DFT results

Compound	Space group	System	Method	Remark	Formation enthalpy [eV]
cubic SrAu4Sn	No. 216	neutral Sn antisite on the Au site (Sn_{Au}), 24-atom supercell, referenced to the pure elements	r2SCAN	doubtful	0.39
orthorhombic Ru6GeSi5	No. 47	neutral vacancy on the Ru sublattice (V_{Ru}) (14-fold site), 24-atom supercell, referenced to the pure elements	r2SCAN	-	2.20
monoclinic TaNb5As2P4	No. 8	neutral Ta antisite on the Nb site (Ta_{Nb}) (site 4 of 5), 36-atom supercell, referenced to the pure elements	HSE06	doubtful: it includes the strain energy of another functional's geometry	0.20
tetragonal ScTi2Ir9	No. 123	neutral Ti antisite on the Sc site (Ti_{Sc}), 48-atom supercell, referenced to the pure elements	PBEsol	-	-0.57
tetragonal NbIr2Rh	No. 123	neutral Rh antisite on the Ir site (Rh_{Ir}), 32-atom supercell, referenced to the pure elements	PET-MAD-S 1.6 (machine-learned potential)	-	0.11
monoclinic SrAu6Ga2	No. 12	neutral vacancy on the Sr sublattice (V_{Sr}), 36-atom supercell, referenced to the pure elements	HSE06	doubtful: it includes the strain energy of another functional's geometry	3.47
LuPtAl	Pnma	neutral C interstitial, 24-atom cell, from the pure elements	r²SCAN+SOC	doubtful: it includes the strain energy of another functional's geometry	1.45
V2Pd	Fd-3m	neutral V vacancy, 24-atom cell, Pd-rich	r²SCAN+D3(BJ)+SOC	-	0.68
tetragonal SrZr2Pt2	No. 139	neutral vacancy on the Sr sublattice (V_{Sr}), 25-atom supercell, referenced to the pure elements	HSE06	doubtful: it includes the strain energy of another functional's geometry	2.61
tetragonal MnCo2Ge	No. 123	neutral Co antisite on the Ge site (Co_{Ge}), 32-atom supercell, referenced to the pure elements	PBEsol	-	1.38
tetragonal Hf2NbC3	No. 139	neutral Nb antisite on the Hf site (Nb_{Hf}), 30-atom supercell, referenced to the pure elements	LDA	doubtful: it includes the strain energy of another functional's geometry	0.98
D019 Co3Pt	No. 194	neutral B interstitial (B_{i}), 24-atom supercell, referenced to the pure elements	HSE06	doubtful: it includes the strain energy of another functional's geometry	0.02
monoclinic TiCu3O4	No. 10	neutral vacancy on the Cu sublattice (V_{Cu}) (site 3 of 3), 32-atom supercell, referenced to the pure elements	PBEsol	-	0.22
HfSn2S3Se3	-	neutral Sn-on-S antisite (next to 3 Sn) in a sheet, 27-atom cell, from the pure elements	r²SCAN+SOC	doubtful: it includes the strain energy of another functional's geometry	1.61
Sr3Fe2SnO9	P-3	neutral Fe vacancy, 45-atom cell, from the pure elements	r²SCAN+rVV10	doubtful: it includes the strain energy of another functional's geometry	7.36
orthorhombic CuBSSe	No. 24	neutral S antisite on the B site (S_{B}), 32-atom supercell, referenced to the pure elements	r2SCAN	-	3.41
monoclinic HfZrW2C4	No. 12	neutral Zr antisite on the W site (Zr_{W}), 32-atom supercell, referenced to the pure elements	PET-MAD-S 1.6 (machine-learned potential)	-	-2.20
Sc4InC2S	P-6m2	neutral S-on-In antisite, 32-atom cell, from the pure elements	vdW-DF-C09	doubtful: it includes the strain energy of another functional's geometry	-1.54
trigonal VTaC2	No. 143	neutral C interstitial (C_{i}), 36-atom supercell, referenced to the pure elements	HSE06	doubtful: it includes the strain energy of another functional's geometry	-0.48
ScNi4As2	P42/mnm	neutral As vacancy, 28-atom cell, from the pure elements	r2SCAN	-	2.98
tetragonal LaZn2GaGe	No. 129	neutral vacancy on the Ga sublattice (V_{Ga}), 40-atom supercell, referenced to the pure elements	BLYP	doubtful: it includes the strain energy of another functional's geometry	0.54
monoclinic InGa2AsSb2	No. 6	neutral vacancy on the In sublattice (V_{In}) (next to 1 As and 3 Sb), 24-atom supercell, referenced to the pure elements	r²SCAN+D3(BJ)-ATM	doubtful	2.32
trigonal Pt5SSe4Te5	No. 156	neutral vacancy on the Te sublattice (V_{Te}) (site 4 of 5), 45-atom supercell, referenced to the pure elements	HSE06	doubtful: it includes the strain energy of another functional's geometry	1.11
monoclinic CaSb2O4	No. 12	neutral Li interstitial (Li_{i}), 28-atom supercell, referenced to the pure elements	rVV10	-	-0.30
monoclinic V2Se3	No. 12	neutral vacancy on the vanadium sublattice (v_{V}) (7-fold site), 30-atom supercell, V-rich conditions	rVV10	-	2.29
Mo3S5Te	-	neutral vacancy on the Mo sublattice (V_{Mo}) (next to 6 S) in a sheet, 27-atom supercell, referenced to the pure elements	SevenNet-l3i5 (machine-learned potential)	-	4.96
Mo3S3Br	R-3	neutral Br vacancy, 28-atom cell, from the pure elements	PET-OMat-S (machine-learned potential)	-	2.69
monoclinic HfZr2N2O3	No. 8	neutral Zr antisite on the Hf site (Zr_{Hf}) (next to 3 N and 3 O), 32-atom supercell, referenced to the pure elements	PET-OMAD-S (machine-learned potential)	-	0.21
CaZr3N4	P63/mmc	neutral Zr vacancy (site 2 of 2), 48-atom cell, from the pure elements	PET-OMat-S (machine-learned potential)	-	4.45
BaSrAgSb	F-43m	neutral Ba vacancy, 32-atom cell, from the pure elements	HSE06	doubtful: it includes the strain energy of another functional's geometry	2.56
rhombohedral CoAg4Al3	No. 160	neutral vacancy on the Co sublattice (V_{Co}), 32-atom supercell, referenced to the pure elements	SevenNet-l3i5 (machine-learned potential)	-	1.10
trigonal Mg3Y3CuZnGa	No. 143	neutral vacancy on the Mg sublattice (V_{Mg}), 27-atom supercell, referenced to the pure elements	PBEsol	-	1.77